{"compound": "Bi₂BaNa₄", "space_group": "R3̄m, no. 166", "method": "r2SCAN", "mean electron mass [electron masses]": 0.07}